## tetragonal IrO2 [P42/mnm, tetragonal], Bi diffusion via vacancies, Ir-site substitutional–vacancy pair, vacancy also on the Ir site
RPBE on r²SCAN geometries results
remark: the same calculation in r2SCAN missed its lab check
activation energy of diffusion at a fixed vacancy concentration: 3.69 eV

## B substituting for Zr in amorphous Ru50Zr50, arithmetic mean over sites
r2SCAN meta-GGA results
remark: not checked against measurements; a learned potential made the glass; some hops differ from the host atom's; only 1 site gave a value; sites were chosen for an easy hop of the host's atom
E_bind to an adjacent Zr vacancy (> 0 for attraction): -0.45 eV

## zinc-blende ZnSe, point defect Se_Zn, total spin moment of 1 μB in the +1 charge state and 0 μB in the 0 charge state
HISS results
remark: from an extrapolated curve; such barriers missed their lab check, and real ones can be far lower
E_b,n (classical, CC diagram, q = +1 before capture): 0.82 eV
classical hole capture barrier at charge 0 from the configuration coordinate diagram: 0.08 eV

## InGaZnO4 (amorphous, surface OH: 6.9 nm⁻²), band of the symmetric C-H stretch of CH2 bonded to C and O (3 modes per cell) at the reacting site after the step O-H* + Si(OEt)4 → O-Si(OEt)3* + EtOH, 1.2 nm² supercell
rev-vdW-DF2 results
remark: not checked against measurements; one small patch, and a learned potential made the glass; the product may have lower forms
IR intensity per cell with the field normal to the surface: 16 km/mol